Calculated properties

crystal  functional  log₁₀ of the forward rate constant kf (s⁻¹) at 200 °C  log₁₀ of the forward rate constant kf (s⁻¹) at 300 °C  log₁₀ of the forward rate constant kf (s⁻¹) at 400 °C  log10 of the reverse rate coefficient in s⁻¹ per surface site at 300 °C, for unit coverages of the reacting species  log10 of the reaction probability per incident gas molecule at 300 °C
reaction CH3C(CH2)CCH* → CH2C(CH2)CCH* + H* on Ru/Si-terminated CsCl-type RuSi(110)  harmonic transition-state theory on RPBE//rev-vdW-DF2  0.8  2.9  4.5  9.6  -9.0